At the r2SCAN+U+V (U and V by linear response) level, MnMgO3 ilmenite (element: Mn) shows a largest atomic magnetic moment from r²SCAN+U+V of 2.80 μ_B.

According to DFT (PBEsol), YSi3 (space group I4/mmm) has a bulk modulus of 98 GPa.

At the r2SCAN meta-GGA level, Ti2Si2O7 (space group #12) shows a density of 3.61 g/cm³, a decomposition energy ΔEd (compound minus competing phases) of 37 meV atom⁻¹ and an E_coh of 6.54 eV per atom.

According to r2SCAN+rVV10, the (111) facet of Na3YC3O9 (space group #40) (remark: may be polar) has a surface energy per unit area of 0.8 J/m2.

According to r2SCAN meta-GGA, the (11-22) surface of YPd6Si4 (space group P-6m2) has a workfunction of 4.1 eV.

At the r2SCAN meta-GGA level, AlSiTe (space group R-3m) shows a net magnetic moment μ of 0.0 μB per atom.

According to r2SCAN meta-GGA, the (10-10) facet of Mo4Nb3Ti2 (space group #164) has a surface energy per unit area of 2.7 J/m2.

According to DFT (PBEsol), V3GeC (space group #63) has a density of 6.74 g/cm³, a decomposition energy ΔEd (compound minus competing phases) of -8 meV atom⁻¹ and a total density of states (TDOS) at EF of 0.61 per eV per atom.

According to the study of a defect (r2SCAN, against HSE06's band edges), the Cr_Si defect in 2H-SiC (space group #186) has a formation energy of the defect with the Fermi level at mid-gap, under growth conditions that favour it of 1.70 eV.

According to r2SCAN+U+rVV10 (on a learned potential's structures, which DFT didn't relax again where its forces were small, with any size correction from that potential's own relaxations), NiSiO3 (space group #148) (ion: O, by: vacancy, directions: 1) has a V_O hopping barrier E_mig for the easiest percolating pathway of 1.22 eV.

According to r2SCAN meta-GGA, Zn2AuBaGe (space group #107) has a V/N of 22 Å³ per atom.

At the r2SCAN meta-GGA level, SrAl2SiO3N2 (space group P212121) (remark: without LO-TO splitting) shows a highest-frequency Γ mode without LO–TO splitting of 1007 1/cm.

At the r2SCAN+rVV10 level, Y4InSe6 (space group Cmcm) shows a V/N of 27 Å³ per atom.

At the r2SCAN meta-GGA level, W2Hg2O7 (space group #13) shows a net magnetic moment μ of 0.0 μB per atom.

At the r2SCAN meta-GGA level, Pd6GdNaO8 (space group #200) shows a ΔEf of -1.3 eV per atom.

At the r2SCAN meta-GGA level, Zn2CuCa2P3 (space group #194) shows a theoretical Eg (direct) of 0.74 eV.

At the r2SCAN meta-GGA level, the (100) facet of Mn3GeC (space group #221) shows a surface energy per unit area of 1.3 J/m2.

According to HSE06 hybrid DFT, Sr2Na4SiAs4 (space group #9) has a theoretical band-gap energy of 1.3 eV.

According to the study of a defect (r2SCAN, against HSE06's band edges), the Cr_Al defect in pseudobrookite-type TiAl2O5 has a formation energy of the defect with the Fermi level at mid-gap, under growth conditions that favour it of 0.24 eV and a mid-gap defect formation energy minimised over sites and allowed chemical potentials of 0.24 eV.

At the the study of a defect (r2SCAN+rVV10, against HSE06's band edges) level, the H_i defect in HgAg2GeTeS3 (space group #8) shows a formation energy of the defect with the Fermi level at mid-gap, under growth conditions that favour it of 1.00 eV.

At the the study of a defect (r2SCAN, against HSE06's band edges) level, interstitial Cu in alpha-SrSiO3 (space group C2/c) shows a formation energy of the defect with the Fermi level at mid-gap, under growth conditions that favour it of 1.74 eV and a Cu_i formation energy (EF at midgap, elemental Cu reference) of 1.74 eV.

At the r2SCAN meta-GGA level, IrMg2Ge (space group #194) shows a ΔEf of -0.5 eV per atom.

According to DFT (PBEsol), the (010) facet of PdBa2Ge3 (space group #69) has a workfunction of 1.4 eV.

According to r2SCAN meta-GGA, AlGa2N3 (space group #44) has a ΔEf of -1.0 eV per atom.